Simulation summary

compound & symmetry & method & remark & enthalpy of formation [eV/atom] \\
\hline
cubic BeZnB & F-43m & SevenNet-l3i5 (machine-learned potential) & - & 0.27 \\
tetragonal MgPt₂In & P4/mmm & PET-MAD-S 1.6 (machine-learned potential) & - & -0.75 \\
orthorhombic Ba₂Cu₂In & Immm & DFT (LDA) & doubtful: it includes the strain energy of another functional's geometry & -0.12 \\
orthorhombic ordered ZrTe₀.₅Se₀.₅ & Imma & vdW-DF3-opt1 & - & -1.10 \\